Calculated properties

tetragonal TiW$_4$SiB$_2$ (102) in I4/mcm; r²SCAN; work function: 4.36 eV
tetragonal MnAl$_4$N$_5$ (120) in I$\bar{4}$; r²SCAN; work function: 4.57 eV
hexagonal Mn$_3$CoGe$_2$ (11$\bar{2}$0) in P$\bar{6}$m2; r²SCAN; work function: 4.34 eV
orthorhombic Sc$_3$NiC$_4$ (001) in Immm, no spin; r²SCAN; work function: 1.94 eV
MnCo in Imma, (010) surface; r²SCAN; work function: 4.34 eV
cubic Mo$_3$Fe (100) in Pm$\bar{3}$n; GGA-PBEsol; work function: 4.42 eV
tetragonal V$_2$Fe$_4$BeSi (112) in P4/mmm, no spin; GGA-PBEsol; work function: 4.83 eV
tetragonal Nb$_4$MoAs$_4$ (210) in I4/m; GGA-PBEsol; work function: 3.97 eV
tetragonal Fe$_4$Co$_4$C (101) in I4/mmm; r²SCAN; work function: 4.64 eV
orthorhombic Mn$_2$Fe$_3$Al$_3$ (010) in Immm; r²SCAN; work function: 4.25 eV
tetragonal Ti$_4$MnGaAl$_2$ (201) in P4/mmm; r²SCAN; work function: 4.40 eV
tetragonal ruthenium tetraboride (RuB$_4$) in P4$_2$/nmc, (001) surface plane; r²SCAN; work function: 5.16 eV
tetragonal Mo$_2$Si (103) in I4/mcm; r²SCAN; work function: 4.31 eV
cubic MgFeIr$_2$ (210) in Fm$\bar{3}$m; r²SCAN; work function: 4.19 eV
orthorhombic TaPtCu (011) in Pnma; r²SCAN; work function: 3.92 eV
tetragonal Zr$_3$Co$_2$Pd$_2$Sn$_3$ (116) in I$\bar{4}$m2; r²SCAN; work function: 4.13 eV
VNiSb in F-43m, (110) surface; r2SCAN+rVV10; work function: 4.50 eV
orthorhombic LiHgBi (301) in Pnma; r2SCAN+D4; work function: 3.72 eV
cubic Mn$_2$WSi (331) in Fm$\bar{3}$m, no spin; r²SCAN; work function: 4.63 eV
tetragonal Fe$_2$MnAl (100) in I4/mmm; r²SCAN; work function: 4.16 eV
rutile niobium dioxide (101) in P4$_2$/mnm; r²SCAN; work function: 3.91 eV
FePdSi in Pnma, (101) surface; r²SCAN; work function: 4.69 eV
MnTc3O8 in C2/m, (20-1) surface; r²SCAN; work function: 5.79 eV
orthorhombic Fe$_2$Rh$_2$H (001) in Cmce; r²SCAN; work function: 4.74 eV
Mg2Pd2H in Cmce, (010) surface; GGA-PBEsol; work function: 4.10 eV
BaCdInBi2 in I-4m2, (116) surface; r2SCAN+rVV10; work function: 3.48 eV
orthorhombic InSn$_2$As (021) in Pmmn; r2SCAN+rVV10; work function: 4.53 eV
Co3NiPt4 in P4/mmm, (101) surface; r²SCAN; work function: 4.59 eV
TcNi2B2 in C2/m, (100) surface, no spin; r²SCAN; work function: 5.28 eV
tetragonal AcFeNiGe$_2$ (116) in I$\bar{4}$m2; r²SCAN; work function: 3.46 eV
trigonal NbCr$_2$C$_2$ (01$\bar{1}$1) in P$\bar{3}$m1, no spin; GGA-PBEsol; work function: 3.98 eV
tetragonal Mo$_2$MnB$_2$ (221) in P4/mbm; r2SCAN+rVV10; work function: 4.53 eV